precursor complex for the gas-phase CuCl + SiCl2 → Cu(SiCl3) insertion, multiplicity = 1 by ωB97M-V//ωB97X-D3(BJ) (remark: not checked against measurements) -> H − H(separated reactants) at 298 K -140.0 kJ/mol
gas-phase reaction Ir(Me-amd)(cod) + NH3 → Ir(NH2)(cod) + HMe-amd, Me-amd: N,N'-dimethylacetamidinato, cod: 1,5-cyclooctadiene by PBE0-D3(BJ) -> absolute wavenumber of the transition state's imaginary normal mode 1015 1/cm, transition-state N-H bond length (bond being broken) 1.270 Å, transition-state Ir-N bond length (bond being broken) 3.238 Å, r‡(N···H), forming 1.279 Å, r‡(Ir···N), forming 2.074 Å
hydroxylated monoclinic HfO2(-111) surface (2.3 terminal OH/nm², 2.3 bridging OH/nm²), surface O atom (bonded to 2 H and Hf; donating an H bond to O; 0.4 Å above the adsorbate-free surface's top heavy atom) beside reacted BuPO3H2 (split into C4H10O3P (on Hf) and H (on O)), 0.76 nm⁻² coverage by r2SCAN+rVV10 (remark: other products may be lower) -> smallest bonded O–H distance 0.97 Å, maximum bond distance r_max(O–H) 1.00 Å, O–Hf bond length 2.29 Å, H···acceptor distance of the hydrogen bond donated to O 1.68 Å
dissociation of adsorbed CN into C and N adatoms on the Al-terminated RuAl(100) surface by RPBE//rev-vdW-DF2 -> ETS − EIS, with the adsorbed reactant as initial state 2.58 eV
gaseous TaO(NH2)3⁺, doublet, cation of: triamidooxotantalum by ωB97X-D3(BJ) -> r(Ta-O) 1.698 Å, shortest center-to-ligand Ta-N distance 1.962 Å, longest Ta–N distance from the central atom to a ligand 2.180 Å, narrowest N–Ta–N angle 106 degrees, θ_max(N–Ta–N) 119 degrees, smallest ∠(N–Ta–O) 102 degrees
amorphous In-Ga oxide (In:Ga = 1:2), Ga atom (neighbours O at 1.82, 1.94 and 1.98 Å; nearest metal Ga at 2.89 Å; 1.78 Å from the defect) with the most spin in its sphere at an O vacancy (charge +1; the missing O was bonded to 3 Ga; nearest metals Ga at 1.8 Å, Ga at 2.3 Å, Ga at 2.7 Å, Ga at 2.9 Å and Ga at 3.0 Å) by DFT (r2SCAN) (remark: not checked against measurements; a learned potential made the glass; it may ionize in a larger cell; this method's Ga and In couplings were 30 to 70% too small in two measured radicals; the isotropic part lacks core polarization; this form is never the stable one in HSE06) -> isotropic ⁶⁹Ga hyperfine interaction A_iso 3189 MHz, principal hyperfine parameter Aii(⁶⁹Ga), smallest by absolute value 3121 MHz, intermediate-magnitude ⁶⁹Ga A-tensor principal component 3123 MHz, principal ⁶⁹Ga HFCC (largest in magnitude) 3324 MHz
amorphous In-Ga-Zn-O (In:Ga:Zn = 5:1:3), In atom (neighbours O at 2.04, 2.07, 2.12 and 2.17 Å; nearest metal Zn at 2.95 Å; 2.57 Å from the defect) at an O vacancy (charge +1; the missing O was bonded to 4 In; nearest metals In at 2.0 Å, In at 2.3 Å, In at 2.4 Å, In at 2.6 Å and In at 3.7 Å) by DFT (r2SCAN) (remark: not checked against measurements; a learned potential made the glass; it may ionize in a larger cell; this method's Ga and In couplings were 30 to 70% too small in two measured radicals; the isotropic part lacks core polarization; this form is never the stable one in HSE06) -> ¹¹⁵In hyperfine tensor average (Axx + Ayy + Azz)/3 67.9 MHz, ¹¹⁵In A-tensor principal value (smallest by absolute value) 66.0 MHz, ¹¹⁵In hyperfine coupling tensor principal component (intermediate in magnitude) 66.2 MHz, principal value of A(¹¹⁵In) with the largest magnitude 71.6 MHz
SiMe3F adsorbed on bare cubic TaN(100), distorted, not dissociated, surface concentration 0.65E14 cm-2 by r2SCAN+rVV10 (remark: the thin slab distorts; the surface is metastable, as it has a lower form; at best metastable, as a reacted form is lower in r2SCAN+rVV10) -> sum of the net atomic Bader charges over the adsorbate -0.04 e, change in work function on adsorption (ΔΦ) -0.70 eV
InGaZnO4 in the amorphous phase, O atom (bonded to 1 In and 2 Ga; 3.43 Å from the defect) at an O vacancy (charge 0; the missing O was bonded to 1 In and 2 Zn; nearest metals Zn at 1.9 Å, In at 1.9 Å, Zn at 2.3 Å, Ga at 2.8 Å and Ga at 3.0 Å) by DFT (r2SCAN) (remark: not checked against measurements; a learned potential made the glass; with the core hole its sign may differ) -> ΔEB(O 1s, initial state) with respect to the pristine-film O average 0.19 eV, defect-induced initial-state shift in the O 1s binding energy of the same atom 0.01 eV
Ni, substitutional Ag dopant (Ag_Ni) by RPBE (remark: this method missed its lab check) -> ΔEf at a hydrostatic volume change ΔV/V0 = -1.5% 124 meV, ΔEf at a hydrostatic volume change ΔV/V0 = +1.5% -119 meV, strain-induced change in formation energy, (111) biaxial strain of -2% 242 meV, strain-induced change in formation energy, (111) biaxial strain of +2% -220 meV, strain-induced shift in formation energy, uniaxial stress along [100], ε = -1% 23 meV, strain-induced shift in formation energy, uniaxial stress along [100], ε = +1% -23 meV
W substituting for Al at the (112)[1-10] symmetric tilt grain boundary in θ-CuAl2, one solute atom per 0.83 nm² by DFT (r2SCAN) (remark: not checked against measurements) -> energy change on moving the solute from a substitutional site in bulk CuAl2 to the most stable segregation site -0.65 eV
hcp Ru(0001) / Pd3Si-terminated Fe2P-type Pd2Si(0001) junction, stack given from the bottom upwards, 16:3 matched surface cells, coherency strain up to 1.8%, azimuthal misorientation 21° between successive crystals' close-packed rows by DFT (r2SCAN) (remark: this method missed its lab check; an idealized interface) -> work of adhesion between lower Ru and upper Pd2Si 3.26 J/m²
aqueous-phase Si–N bond breaking by H3PO4 in silicon nitride modeled by the Si(NHSiH3)3-NH2 cluster, 3 additional explicit H₂O, etchant at 1 mol L⁻¹, associative reaction path by PBE0-D3(BJ)/SMD//B3LYP-D4 (remark: this method missed its lab check; the change with temperature is unreliable; ωB97M-V's Si-N barriers are far below those from measured etch rates) -> log10 k (Eyring, per bond, k in s⁻¹, 80 °C, 1 M etchant) 8.3, log10 k (Eyring, per bond, k in s⁻¹, 160 °C, 1 M etchant) 7.3
wz-AlN:Zn,Ti with 4.17% Zn and 4.17% Ti as percentages of all cation sites, stress-free, Al44Zn2Ti2N48 SQS supercell, one configuration, monodomain by hybrid DFT (HSE06) (remark: not checked against measurements) -> piezoelectric tensor component e33 1.56 C m⁻², piezoelectric tensor component e31 -0.57 C m⁻², piezoelectric tensor component e15 -0.29 C m⁻², effective thin-film piezoelectric coefficient e31,f -1.07 C m⁻²
sapphire (Al2O3), P-for-O substitution (P_O), spin magnetic moments of 0 and 1 μB in charge states +3 and +2, respectively, metastable in charge state +2 by DD-r2SCAN (remark: it has rearranged away from the named sites; one charge is never the lowest (negative U); such values missed their lab check) -> Eem^vert (e⁻ capture, initial q = +3) 2.39 eV, vertical excitation energy from the defect level to the CBM, initial charge state +2 6.00 eV, classical (Franck-Condon) emission energy for radiative hole capture at charge +2 4.15 eV, vertical photoionization energy for hole emission from charge state +3 7.76 eV
aqueous cleavage of the Zn-O bond of Zn(OH)(H2O)2-OZn(OH)(H2O)2 (a cluster model of an oxide of In, Ga, Zn or Sn, such as IGZO or ITO) by water (helped by NH3), 3 additional explicit water molecules, 1 M etchant, hydrolysis by ωB97M-V/SMD//B3LYP-D4 (remark: this method missed its lab check; includes the metal's uptake of water; the metal may hold too few waters; forms with a further bridge, which can be much lower, were left out) -> Gibbs free energy of the reactant complex relative to the separated reactants at 25 °C -8.8 kJ/mol, free energy barrier to Zn–O bond breaking measured from the isolated reactants at 25 °C 25.9 kJ/mol, Gibbs energy ΔG of the post-reactive complex relative to the reactants at infinite separation (25 °C) 9.9 kJ/mol
gaseous MoS3, name: molybdenum trisulfide by CCSD(T)//ωB97X-D3(BJ) (remark: not checked against measurements) -> first adiabatic ionization energy (cation relaxes to a rearranged structure) 8.79 eV, vertical first electron affinity 3.04 eV, EA_ad 3.47 eV, anion vertical detachment energy 3.99 eV
gas-phase reaction BiH2⁻ → BiH⁻ + H by ωB97M-V//ωB97X-D3(BJ) (remark: not checked against measurements) -> dissociation energy (T = 0 K) 2.18 eV
Si, Ta at an interstitial site (Ta_i), charge +1, spin 1, about C3v symmetry, nucleus: Si with 4 Si at 2.33 to 2.36 Å, 4.82 Å from the atom with the most spin, mean of 3 alike by hybrid DFT (HSE06) (remark: the ground state is unsure; sensitive to the k-mesh; the isotropic part lacks core polarization) -> smallest-magnitude principal value of the ²⁹Si hyperfine tensor -14.5 MHz, middle principal silicon-29 HFC value by magnitude -14.7 MHz, ²⁹Si A-tensor eigenvalue of greatest magnitude -19.6 MHz
SiH3(NMe2) adsorbed on Mo(110), with half a layer of O in threefold hollows (2×1), not dissociated, surface concentration 0.89E14 cm-2 by rev-vdW-DF2 (remark: not checked against measurements; at best metastable, as a reacted form is lower in r2SCAN+rVV10) -> E_slab+ads − E_slab − E_ads,free -0.91 eV
Al1 N1 [#186], periodically ordered alloy containing 1 Ca_Al per 8 Al lattice sites, wurtzite structure, neutral Al7CaN8 cell of symmetry Cm, in shear on (10-10) along [-12-10], other stresses relaxed by DFT (r2SCAN) (remark: the cell distorts with no load, and only one orientation of that was followed) -> normal strain εn across the shear plane at γ = 21% 3.1 %, normal strain εn across the shear plane at γ = 21.9% 3.2 %, normal strain εn across the shear plane at γ = 22.8% 3.3 %, normal strain εn across the shear plane at γ = 24.5% 3.0 %
amorphous In-Ga-Zn oxide (In:Ga:Zn = 2:1:1), H atom (neighbours Zn at 1.61 Å (which has 3 O), Zn at 1.73 Å (3 O); nearest O at 2.55 and 2.75 Å) at interstitial H (charge -1; as H on metal; nearest metals Zn at 1.6 Å, Zn at 1.7 Å, In at 2.6 Å, Ga at 2.9 Å and Zn at 3.2 Å) by HSE06 on r2SCAN geometries (remark: such values missed their lab check, which had only other elements; a learned potential made the glass; usually not the lowest form at this charge; includes a lasting rearrangement of the glass) -> C_Q (e²qQ/h) of ²H 0.059 MHz, EFG tensor asymmetry 0.68
clean W(110), tetrakis(ethylmethylamido)hafnium adsorbed on a full inhibitor layer of 3-hexyne (bound by hexyne → C6H9* + ½ H2; 3.4 per nm²), simulation cell cross-section 1.48 nm² by r2SCAN+rVV10 -> shortest H···H distance between the molecule and an inhibitor 2.15 Å, Hf height of the precursor above the pristine layer's top heavy atom 3.6 Å, total Bader charge of the adsorbed molecule 0.01 e
Ga1 N1, As-for-N substitution next to a N vacancy (As_N–V_N), charge 0, spin 1/2, about Cs symmetry, nucleus: Ga with 4 N at 1.92 to 1.94 Å, 6.19 Å from the atom with the most spin by hybrid DFT (HSE06) (remark: the isotropic part lacks core polarization) -> isotropic hyperfine parameter a(⁶⁹Ga) 56.5 MHz, axial hyperfine coupling constant b of ⁶⁹Ga (with A∥ = a + 2b) 4.95 MHz